Simulation summary

compound & symmetry & method & mean interatomic distance between calcium and its 12 nearest neighbouring atoms [Å] \\
\hline
ordered Ba$_{0.5}$Ca$_{0.5}$ZnGe & No. 44 & r²SCAN & 3.375 \\